Simulation summary

Crystal, Symmetry, System, Method, Remark, Log10 of the permeability in atoms/(m s) (100 °C), Log10 of the permeability in atoms/(m s) (400 °C), Log10 of the permeability in atoms/(m s) (800 °C)
niobium metal (Nb), No. 229, "diffusion of interstitial F, P_HF = P_H2 = 1 bar, hypothetical dilute solution with compound formation suppressed", RPBE + harmonic transition-state theory on rescaled r²SCAN geometries and vibrations, not checked against measurements, -5.5, 4.8, 9.7
niobium monocarbide (NbC), No. 225, "diffusion of interstitial O, resting configuration: O substitutes for C and expels it, in O2 gas at 1 bar, ideal dilute solution without compound formation", RPBE + harmonic transition-state theory on rescaled r²SCAN geometries and vibrations, "not checked against measurements; the defect's cell may have distorted, which slightly raises its energy; reaching this path from the most stable site may cost more", -25.9, -6.4, 2.7
VC, Fm-3m, "F migration by the interstitial mechanism, at rest F takes a site of C and pushes that atom out, under 1 bar of F2, as if the solution stayed dilute and no compound formed", r²SCAN + harmonic transition-state theory, "not checked against measurements; run without spin, though r2SCAN would give the crystal moments; the small cell strains the saddle, raising its energy; a lower path may have been missed", -33.9, -10.2, 0.9
platinum (Pt), No. 225, "diffusion of interstitial Br, P_Br2 = 1 bar, hypothetical dilute solution with compound formation suppressed", r²SCAN + harmonic transition-state theory, "not checked against measurements; run without spin, though r2SCAN would give the crystal moments; the small cell strains the interstitial, raising its energy; the small cell strains the saddle, raising its energy", -80.6, -36.9, -16.6
Ti2AlC, No. 194, "diffusion of interstitial Cl, direction of highest diffusivity, in the (001) plane, exposed to Cl2 at 1 bar, treated as a dilute solid solution with no compound precipitation", PBEsol + harmonic transition-state theory on rescaled r²SCAN geometries and vibrations, "not checked against measurements; one saddle of the network is mostly a move of host atoms, with an assumed prefactor; a lower path may have been missed", -4.1, 5.8, 10.5
vanadium disilicide (VSi2), No. 180, "diffusion of interstitial N, direction of highest diffusivity, in the (001) plane, exposed to N2 at 1 bar, treated as a dilute solid solution with no compound precipitation", PBEsol + harmonic transition-state theory on rescaled r²SCAN geometries and vibrations, not checked against measurements, -11.6, 1.3, 7.4
TiN, Fm-3m, "P migration by the interstitial mechanism, at rest P takes a site of N and pushes that atom out, under 1 bar of P2, as if the solution stayed dilute and no compound formed", r²SCAN + harmonic transition-state theory, "not checked against measurements; the small cell strains the interstitial, raising its energy; the small cell strains the saddle, raising its energy; a lower path may have been missed", -107.6, -51.6, -25.6
OsAl, No. 221, "diffusion of interstitial He, p(He) = 1 bar, dilute-solution approximation, compound formation neglected", RPBE + harmonic transition-state theory on rescaled r²SCAN geometries and vibrations, not checked against measurements, -60.4, -26.1, -10.2
ditantalum nitride (Ta2N), No. 162, "diffusion of interstitial Ar, (001) plane, fastest direction, P_Ar = 1 bar, dilute-solution assumption, ignoring compound formation", r²SCAN+rVV10 + harmonic transition-state theory on rescaled r²SCAN geometries and vibrations, "not checked against measurements; the lowest interstitial has a host atom off its site, which may take a high barrier to reach; in the undisturbed crystal it would dissolve less, bind to vacancies more strongly and perhaps move faster; the small cell strains the saddle, raising its energy", -156.5, -80.2, -44.9
dinickel silicide (Ni2Si), No. 62, "diffusion of interstitial Br, Br on the Si site with that atom kicked out in the ground state, along the fastest diffusion direction, [001], HBr and H2 at 1 bar each, assuming a dilute solution and no compound formation", r²SCAN+rVV10 + harmonic transition-state theory on rescaled r²SCAN geometries and vibrations, "not checked against measurements; the whole cell distorts with the interstitial, so it may depend much on the cell's size; the small cell strains the interstitial, raising its energy; the small cell strains the saddle, raising its energy; the whole cell distorts at a saddle, so it may depend much on the cell's size; one saddle of the network is mostly a move of host atoms, with an assumed prefactor; an unconverged hop may be higher; a lower path may have been missed", -104.4, -50.4, -25.2
Ti, P63/mmc, "P migration by the interstitial mechanism, in the fastest direction, within the (001) plane, under 1 bar each of PH3 and H2, as if the solution stayed dilute and no compound formed", PBEsol + harmonic transition-state theory on rescaled r²SCAN geometries and vibrations, "not checked against measurements; reaching this path from the most stable site may cost more; beyond the dilute limit, so only a formal value", 32.2, 28.4, 26.7